| formula | space group | system | theory | remark | result | expt. |
|---|---|---|---|---|---|---|
| gaseous Zn(NH2) | - | name: amidozinc | r²SCAN-D4//ωB97X-D3(BJ) | not checked against measurements | vertical ionization energy 8.21 eV; adiabatic ionization energy 8.15 eV; vertical electron affinity 1.03 eV; adiabatic electron affinity 1.12 eV; anion vertical detachment energy 1.20 eV | - |
| monoclinic ZrO2 | P21/c | vacancy of O next to a vacancy of O, charge -1, spin 1/2, on the O site with 4 Zr at a mean 2.21 Å and the O site with 4 Zr at a mean 2.21 Å, about Ci symmetry, nucleus: Zr with 6 O at 2.05 to 2.29 Å, 3.36 Å from the atom with the most spin, mean of 2 alike | DD-PBE0 on HSE06 geometries | hardly checked against measurements for such a metal; the orbital term is left out, and may be large; the isotropic part lacks core polarization | axial ⁹¹Zr hyperfine coupling b (A∥ = a + 2b) -3.28 MHz | - |
| cubic W | Im-3m, No. 229 | Pb on W's site at the top of the slip by 1/2[1-11] on (110) | DFT (r2SCAN) | - | Bader charge of Pb (on the site nearest the fault plane) -0.28 e; distance from Pb to its nearest atom (on the site nearest the fault plane) 2.806 Å; Bader charge of Pb (far from the fault) -0.26 e; distance from Pb to its nearest atom (far from the fault) 2.824 Å; relaxation volume (far from the fault) 5.8 Å³ | - |
| c-Si | - | Ge_i defect, M_tot = 0 μ_B at q = 0, M_tot = 1 μ_B at q = -1 | HISS | such barriers missed their lab check, and real ones can be far lower | classical capture barrier from the configuration-coordinate curves (electron capture at charge 0) 0.00 eV; Marcus capture barrier (electron capture at charge 0) 0.00 eV | - |
| Cu3Au-type InPt3 | - | - | RPBE | - | lattice constant a 4.077 Å | a = 3.992 Å (L1_2) |
| lithium–calcium neutral-atom pair in isolation | - | lowest state found, impact parameter b = 0, vs. Ecm | scalar-relativistic Hartree-Fock | not checked against measurements | distance of closest approach (at 1000 eV) 0.2487 Å; distance of closest approach (at 3000 eV) 0.132 Å | - |
| bare, unpassivated (0001) surface of the α polymorph of Al2O3 | - | surface Al atom (bonded to 3 O, and to O of the adsorbate; 0.3 Å above the adsorbate-free surface's top heavy atom) beside intact adsorbed MeOH, adsorbed at an areal density of 0.73/nm² | r²SCAN ΔSCF on r²SCAN+rVV10 geometries | - | core-level Al 2p3/2 binding-energy shift (relative to the substrate's own line) -0.06 eV; initial-state part of the Al 2p3/2 shift (relative to the substrate's own line) -0.53 eV; final-state (screening) part of the Al 2p3/2 shift (relative to the substrate's own line) 0.47 eV | - |
| product complex of the vapor-phase ligand redistribution NbF5 + Al(CH3)2Cl → NbClF4 + Al(CH3)2F | - | spin singlet | PBE0-D3(BJ)//ωB97X-D3(BJ) | not checked against measurements | enthalpy at 298 K relative to the separated reactants -121.8 kJ/mol | - |
| amorphous oxide of In and Zn in the atomic ratio 1:1 | - | Zn atom (bonded to 4 O at 1.86 to 2.05 Å), quenched, defect-free, sample ID 1 | HSE06 on r²SCAN geometries | such values missed their lab check; a learned potential made the glass | quadrupole coupling C_Q of ⁶⁷Zn -19.1 MHz | - |
| monoclinic HfO2 | P21/c | interstitial Ru, net spin 1 μB at charge +3 and 2 μB at charge +2 | hybrid DFT (HSE06) | a lower electronic state was found; the spin is unsure; such barriers missed their lab check, and real ones can be far lower | Marcus capture barrier (electron capture at charge +3) 0.59 eV | - |
| reaction 2 RuCp2(g) + 9 SiH2Cl2(g) → Ru2Si3(s) + 4 CpH(g) + 6 SiHCl3(g) + 4 H2(g) | - | - | RPBE//rev-vdW-DF2 | this method missed its lab check, putting depositions too far uphill | electronic reaction energy -3.00 eV; reaction free energy with each gas at 1 bar (200 °C) -4.58 eV; reaction free energy with each gas at 1 bar (300 °C) -4.91 eV; reaction free energy with each gas at 1 bar (400 °C) -5.24 eV | - |
| NH2/NH-terminated amorphous Si3N4 (4.3 NH2/nm², 4.3 NH/nm²) | - | reaction N-H* + MoCl5 → N-MoCl4* + HCl at a full inhibitor layer of pinacolborane (bound by HBpin + H* → BC6H12O2* + H2; 1.7 per nm²), 1.16 nm² supercell | HSE06-D3(BJ)//r²SCAN+rVV10 | not checked against measurements; its edge-sharing tetrahedra may be unusually reactive; one patch of a glass that a learned potential made; other bonds change too; the slab has a lower form | reaction energy (from the separated reactants to the adsorbed products) -1.23 eV; reaction energy (from the separated reactants to the separated products) -0.60 eV | - |
| an O vacancy in amorphous InGaZnO4 (cooled at 3 K/ps) | - | 168-atom sample no. 3, Fermi level at the conduction band minimum, against ½O2 | DD-PBE0 | a learned potential made the glass; not checked against measurements | formation energy at the most stable site (charge +2) 2.92 eV; formation energy at the most stable site (charge 0) 2.46 eV | - |
| SiCl2(CH3)2* dissociation into SiCl2CH3* and CH3* on Ru(0001) | - | - | harmonic transition-state theory on RPBE//rev-vdW-DF2 | the path may rise further; only an estimate, as no saddle converged; further bonds break past the saddle | log10 of the backward rate constant in s⁻¹ (300 °C, per site at unit coverages) 1.0; log10 of the reaction probability per collision from the gas (300 °C) -12.2 | - |
| first transition state in the aqueous cleavage of the Si-O bond of Si(NH2)2(OH)-OSiH3 (a cluster model of silicon oxynitride) by H3PO4 | - | 3 further explicit waters, etchant at 1 mol/L, associative path; at this point: Si-O forms and 3 H transfers | ωB97M-V/SMD//B3LYP-D4 | - | Si-O Wiberg bond order (bond to the leaving group) 0.69; intrinsic atomic orbital charge on the central Si 1.81 e; intrinsic atomic orbital charge on the leaving O -1.02 e; Si-O Wiberg bond order (forming bond) 0.38 | - |
| gaseous 1-ethylcyclopentadiene (EtCpH) | - | C atom (bonded to H and 2 C; C-C 1.35 to 1.46 Å; the higher in binding energy of 2 such), gas phase, single molecule | RPBE ΔSCF on r²SCAN+rVV10 geometries | - | core-level C 1s binding energy (from the vacuum level, calibrated to one measured line) 290.00 eV; core-level C 1s binding-energy shift (relative to C bonded to 4 H in gaseous CH4) -0.84 eV | - |
| thermal ALD recipe for CoAl on CoAl(110) (Al/Co termination, pulse 1: Co(iPr-dad)2, pulse 2: AlI3, pulse 3: H2) | - | doses: 10 Pa for 2 s then 100 Pa for 10 s then 100 Pa for 10 s, with 5 s purges, iPr-dad: 1,4-diisopropyl-1,4-diazabutadiene | a mean-field microkinetic model on r²SCAN+rVV10//rev-vdW-DF2 (worse than guessing on published processes) | this model missed its lab check; the model has no sink for the precursor's carbon, so any that stays limits growth; the slab's lower magnetic state isn't used; self-limited growth, off the film's composition, with solid AlN favoured; not yet steady | net Al growth per cycle (400 °C) 0.21 atoms/nm²; net Co growth per cycle (400 °C) 0.46 atoms/nm² | - |
| the aqueous cleavage of the Si-N bond of Si(OPO(OH)2)(OH)2-NHSiH3 (a cluster model of nitride in phosphoric acid) by acid hydrolysis with H3O⁺ | - | 3 further explicit waters, etchant at 1 mol/L, associative path | PBE0-D3(BJ)/SMD//B3LYP-D4 | this method missed its lab check; the change with temperature is unreliable; ωB97M-V's Si-N barriers are far below those from measured etch rates | log10 of the Eyring rate per bond in s⁻¹ (80 °C, 1 mol/L of etchant) 8.0; log10 of the Eyring rate per bond in s⁻¹ (160 °C, 1 mol/L of etchant) 6.9 | - |
| reaction Cu(dmap)2* → Cu(dmap)* + dmap* on Al-terminated θ-CuAl2(001) | - | dmap: 1-dimethylamino-2-propoxide | rev-vdW-DF2 | the saddle has no imaginary mode on a rigid slab | Cu-O distance in the transition state (breaking bond) 2.76 Å; net Bader charge on the adsorbate in the transition state -2.56 e; zero-point correction to the forward barrier -0.01 eV | - |
| β-Ga2O3 | C2/m, No. 12 | As_O defect, O site with 3 Ga ligands, mean bond length 1.91 Å, net spin moment 1 μB when the charge is 0 and 0 μB when it is -1 | hybrid DFT (HSE06) | one charge is never the lowest (negative U); the host also self-traps holes; such energies were too low in their lab check | vertical emission energy if radiative (hole capture at charge -1) 1.87 eV; vertical photoionization energy (hole release from charge 0) 3.99 eV | - |
| wurtzite GaN | P63mc | Al on Ga's site next to interstitial N, charge -1, C1 symmetry, atom: the defect's N, with 1 N, 2 Ga and 1 Al as neighbours | DFT (r2SCAN) | - | single-atom (Einstein) wavenumber (stiffest axis, with all other atoms held) 938 cm-1; single-atom (Einstein) wavenumber (middle axis, with all other atoms held) 629 cm-1; single-atom (Einstein) wavenumber (softest axis, with all other atoms held) 403 cm-1 | - |
| In on S's site in free-standing monolayer 2H-MoS2 | - | - | hybrid DFT (HSE06) | not checked against measurements | formation energy when neutral (from solid In and α-S) 2.90 eV | - |
| gas-phase ion-pair formation e⁻ + SH(NEtMe) → S(NEtMe)⁺ + H⁻ + e⁻ | - | - | PBE0-D3(BJ)//ωB97X-D3(BJ) | not checked against measurements | thermochemical threshold energy at 0 K 9.86 eV | - |
| Ti at the Ru(0001)/Ta-terminated WC-type TaN(0001) coincidence interface | - | one solute per 1.01 nm² of interface, lattice-matched at 16:13 surface cells with a 13.9° twist, mismatch strain of 2.2% and 2.2% taken up by TaN | DFT (r2SCAN) | this method missed its lab check; an idealized interface, with no sites tried inside the TaN; the host has moments that may be an artifact; the conductor would break within itself first | Rice-Wang change in the work of separation per solute atom (negative if embrittling) (solute on the Ru fracture surface) -0.39 eV; change in the work of separation per area (solute on the Ru fracture surface) -0.06 J/m² | - |
| gaseous Ph | - | name: phenyl radical | ωB97M-V//ωB97X-D3(BJ) | - | C 2p share of the orbital emptied by vertical ionization 83 %; C 2s share of the orbital emptied by vertical ionization 10 %; H 1s share of the orbital emptied by vertical ionization 6 %; root-mean-square radius of the orbital emptied by vertical ionization 1.4 Å | - |
| indiffusion of atomic oxygen at the aluminum/nickel-terminated NiAl(110) surface | - | weakest-bound of 7 O adatoms per supercell (10.0 atoms/nm²), from its preferred subsurface site in the top 2.15 Å to its preferred site 2.15 to 4.3 Å below the surface, others still adsorbed | rev-vdW-DF2 + harmonic transition-state theory | not checked against measurements | log10 of the rate constant in s⁻¹ (200 °C) -1.0; log10 of the rate constant in s⁻¹ (300 °C) 1.4; log10 of the rate constant in s⁻¹ (400 °C) 3.1 | - |
| Σ51(117)[1-10] symmetric tilt GB in fcc Ir | - | - | DFT (r2SCAN) | this method missed its lab check | grain boundary energy 1.728 J/m²; excess volume per area 0.32 Å | - |
| α-MoSi2 | I4/mmm, No. 139 | Be_Mo defect | DFT (r2SCAN) | not checked against measurements | lowest principal value of the elastic dipole (positive if it expands the crystal) -5.3 eV; middle principal value of the elastic dipole (positive if it expands the crystal) 0.5 eV; highest principal value of the elastic dipole (positive if it expands the crystal) 0.5 eV | - |
| a-InGaZnO (In:Ga:Zn = 2:3:1) | - | O atom (neighbours Ga at 1.81 Å (which has 4 O), Ga at 1.83 Å (4 O), In at 2.41 Å (5 O); 3.91 Å from the defect) at an O vacancy holding two H (charge 0; as two H on metals; the missing O was bonded to 2 In, 1 Ga and 1 Zn; nearest metals In at 1.8 Å, Ga at 2.1 Å, Zn at 2.4 Å, In at 2.4 Å and In at 3.4 Å) | DFT (r2SCAN) | not checked against measurements; a learned potential made the glass; with the core hole its sign may differ | initial-state O 1s binding-energy shift (relative to its element's mean in the defect-free film) -0.12 eV; initial-state O 1s binding-energy shift (relative to the same atom without the defect) -0.29 eV | - |
| gaseous LaF | - | name: lanthanum monofluoride | binary-encounter-Bethe (BEB) theory on Hartree-Fock orbitals with an ωB97M-V threshold | not checked against measurements; its ionization threshold is unsure; Hartree-Fock's electronic state may differ from DFT's; spin-contaminated | total electron-impact ionization cross section at 8 eV 2.50 Å²; total electron-impact ionization cross section at 10 eV 4.03 Å²; total electron-impact ionization cross section at 12 eV 5.09 Å²; total electron-impact ionization cross section at 15 eV 6.08 Å²; total electron-impact ionization cross section at 20 eV 7.19 Å²; total electron-impact ionization cross section at 30 eV 8.08 Å² | - |
| a-InGaZnO (In:Ga:Zn = 3:1:1) | - | In atom (bonded to 6 O; to 5 O without the defect; 3.97 Å from the defect) at an O vacancy (charge +2; the missing O was bonded to 2 In and 2 Zn; nearest metals Zn at 2.2 Å, In at 2.4 Å, In at 2.5 Å, Zn at 2.7 Å and Ga at 3.4 Å) | LAK on r²SCAN geometries | such values missed their lab check, which had only other elements; a learned potential made the glass | quadrupole coupling C_Q of ¹¹⁵In -252 MHz | - |
| S substituting for Al at the Σ11 (113)[1-10] symmetric tilt grain boundary in L12 Al3Sc | - | 0.9 solute atoms/nm² | DFT (r2SCAN) | not checked against measurements | segregation energy from the same sort of site in bulk Al3Sc (negative if bound) (most stable site) -1.01 eV | - |